Simulation summary

r2SCAN-D4/SMD//B3LYP-D4 predicts that NH₃-mediated hydrolytic cleavage of the Si–Si bond of the silicon model cluster SiH(SiH₃)F-SiH₃ in water (3 further explicit waters, etchant at 1 mol/L, associative path) (remark: this method missed its lab check) has a Gibbs energy barrier at 25 °C (largest rise from the reactants or any minimum reached first) of 47.2 kJ/mol and a log10 of the Eyring rate per bond in s⁻¹ (25 °C, 1 mol/L of etchant) of 4.5.
ωB97M-V/C-PCM//B3LYP-D4 gives the aqueous cleavage of the B-F bond of [BF3-F]⁻ by water (helped by HF) (3 further explicit waters, etchant at 1 mol/L, an alternative to the lowest path found, dissociative path) (remark: this method missed its lab check; rough, as a constrained structure stands in for a saddle) a Gibbs energy barrier at 25 °C (largest rise from the reactants or any minimum reached first) of 157.2 kJ/mol.
PBE0-D3(BJ)/SMD//B3LYP-D4 gives H₃O⁺-mediated hydrolysis of the Ge–O bond of Ge(OH)₃-OH in water (3 further explicit waters, etchant at 1 mol/L, associative path) (remark: this method missed its lab check; probably too high, as the hydronium must stay beside the bond) a Gibbs energy barrier at 25 °C (largest rise from the reactants or any minimum reached first) of 45.6 kJ/mol and a log10 of the Eyring rate per bond in s⁻¹ (25 °C, 1 mol/L of etchant) of 4.8.
ωB97M-V/SMD//B3LYP-D4 gives the wet-chemical oxidation of silicon by an aqueous HF/H₂O₂ mixture as modeled at the Si-Si bond of the SiH(OH)₂-SiH₃ cluster (3 further explicit waters, etchant at 1 mol/L, its parts already together, multistep oxidation) (remark: this method missed its lab check) a Gibbs energy barrier at 25 °C (largest rise from the reactants or any minimum reached first) of 91.6 kJ/mol and a log10 of the Eyring rate per bond in s⁻¹ (25 °C, 1 mol/L of preassociated etchant) of -3.3.